First-principles data

formula, symmetry, case, theory, b* (yellowness/blueness), C* value in CIELAB colour space, solar absorptance of a flat surface [%], visible light transmittance of a film 10 nm thick [%], hyperbolic bandwidth [eV], variation of reflectance R with polarisation at 633 nm [points]
ZrIrGe, Pnma, "wavelength: 633, thickness: 10", DFT (r2SCAN), 3, 3, 50, 23, 0.00, 8
LiMg3Ga3, Cmcm, "wavelength: 633, thickness: 10", DFT (r2SCAN), -6, 6, 29, 18, 0.00, 29